Within PBEsol+DMFT, tetragonal Mn₂FeSi (manganese iron silicide) in No. 139 is found to have a largest local d moment surviving at long times in the paramagnet of 2.396 μB and a largest unscreened (instantaneous) d-shell local moment of 2.827 μB.
rhombohedral CrBiTe₂ (chromium bismuth telluride) in No. 166 (at p = 1.5 GPa) was studied in PBEsol, where its density of states within about 0.4 eV of the Fermi energy equals 0.469 states/eV per atom.
Within r2SCAN, tetragonal Fe₃Pd₅ intermetallic in No. 123 (-0.8% axial strain in the [100] direction) is found to have a density of states within about 0.2 eV of the Fermi energy of 0.573 states/eV per atom, a near-EF spin polarization of -56.95 % and a highest spin moment of any atom of 3.247 μB.
Sc6CoNi in Pmmm was studied in PET-OMat-S (machine-learned potential), where its incompressibility equals 64 GPa.
FeCo6Sb in P4/mmm was studied in PET-OMat-S (machine-learned potential), where its ΔEf equals 0.06 eV per atom.
Within r2SCAN, trigonal AuIn₂SnBi intermetallic in No. 156 is found to have a cell parameter a of 4.544 Å, a c lattice constant of 7.665 Å, a density ρ of 9.141 g/cc, a mean distance to the closest neighbouring atom of 2.875 Å, a shortest Sn–neighbor distance in the first coordination shell of 2.960 Å and a maximum distance from Sn to its first-shell neighbors of 3.292 Å.
Within MS0, cubic BaTaO₃ (barium tantalum oxide) in No. 221 is found to have a density of states within about 0.4 eV of the Fermi energy of 0.235 states/eV per atom.
hexagonal MoN (molybdenum nitride) in No. 194 (+1.6% axial strain in the [1-100] direction) was studied in LDA, where its density of states within about 0.2 eV of the Fermi energy equals 0.401 states/eV per atom.
Within r2SCAN, hexagonal PtZn₂Al intermetallic in No. 194 is found to have a density of states within about 0.2 eV of the Fermi energy of 0.212 states/eV per atom.
orthorhombic YTaIr₂Sb₂ (yttrium tantalum iridium antimonide) in No. 31 was studied in PBEsol, where its electron effective mass equals 0.68 m_0.
alpha-Bi2SeO5 in Aem2 (+3.6% shear strain between [001] and [100]) was studied in rVV10, where its calculated electronic band gap equals 2.66 eV.
Within PBEsol, Ti2Cu3Ag3 in Pmm2 is found to have a density of states within about 0.2 eV of the Fermi energy of 0.695 states/eV per atom.
Within r2SCAN, orthorhombic RbFe₂F₅ (rubidium iron fluoride) in No. 74 is found to have a highest spin moment of any atom of 3.730 μB.
Within LDA, orthorhombic Ca₂PdPt₅Al₄ intermetallic in No. 65 is found to have an atomic volume of 17.0 A^3/atom.
Within r2SCAN, cubic Hf₄BO₃ in No. 221 is found to have an atomic volume of 12.0 A^3/atom.
monoclinic C₁₀H₈N₆ in No. 4 (at p = 0.5 GPa) was studied in HSE06+D3, where its calculated direct band gap equals 4.954 eV.
monoclinic AgNiI₄ (silver nickel iodide) in No. 5 (sheared by +3% between the [010] and [100] axes) was studied in r2SCAN, where its highest spin moment of any atom equals 1.384 μB.
CaPdSn2 in Cmcm was studied in HSE06, where its atomic volume equals 24.7 A^3/atom.
Within MACE-MPA-0 (machine-learned potential), PdNi2B in Cmcm (-0.5% biaxial strain in the (001) plane) is found to have a strain energy per atom of 0.418 meV/atom and a mean biaxial stress (tension positive) of -1.266 GPa.
Within PBEsol, tetragonal Hg₂GeSiP₄ in No. 82 is found to have a hole eff. mass (directional harmonic avg.) of 0.136 m_0.
Within r2SCAN, tetragonal Ta₆AgAu intermetallic in No. 123 is found to have a density of states within about 0.4 eV of the Fermi energy of 0.858 states/eV per atom.
cubic AuSbAs in No. 198 (at p = 4 GPa) was studied in r2SCAN (remark: doubtful), where its RI at 589 nm equals 3.824 and its Im(ñ) at 589 nm equals 3.720.
Within TM, monoclinic Ta₂PtS₄Se₂ in No. 12 (at p = 6 GPa) is found to have a density of states within about 0.2 eV of the Fermi energy of 0.153 states/eV per atom.
Within r2SCAN, monoclinic Ga₂InNAsP in No. 6 (lattice parameters set to InAl₂NAsP values) is found to have a reflectivity R(λ = 589 nm) of 28.68 %, a RI at 589 nm of 3.266, an Im(ñ) at 589 nm of 0.345, a RI at 193 nm of 1.728 and an Im(ñ) at 193 nm of 2.451.